Simulation summary

At the DFT (r2SCAN) level, Eu(SO4)F in Pnma shows a Bader volume averaged over Eu sites of 14.7 Å^3, a Bader volume averaged over S sites of 3.5 Å^3, a Bader volume averaged over O sites of 15.6 Å^3 and a Bader volume averaged over F sites of 15.9 Å^3.
At the DFT (r2SCAN) level, orthorhombic Y6Zn5Si (yttrium zinc silicide) in Cmmm, No. 65 shows a Bader volume averaged over Y sites of 17.3 Å^3, a Bader volume averaged over Zn sites of 26.6 Å^3 and a Bader volume averaged over Si sites of 31.7 Å^3.
According to DFT (r2SCAN), tetragonal ErFe4Ge2 (erbium iron germanide) in P4_2/mnm, No. 136 has a Bader volume averaged over Er sites of 15.7 Å^3, a Bader volume averaged over Fe sites of 13.0 Å^3 and a Bader volume averaged over Ge sites of 18.6 Å^3.
According to DFT (r2SCAN), tetragonal BaAuAl2Ge (barium gold aluminum germanide) in I4mm, No. 107 has a Bader volume averaged over Ba sites of 25.4 Å^3, a Bader volume averaged over Au sites of 34.7 Å^3, a Bader volume averaged over Al sites of 11.1 Å^3 and a Bader volume averaged over Ge sites of 30.2 Å^3.